DFT results

At the r²SCAN level, MoGe2 (Fddd) shows a magnetization M of 0.00 μB per atom.

According to r²SCAN, HfTa2N3 (P3_112) has a volume of 11.0 Å³ per atom.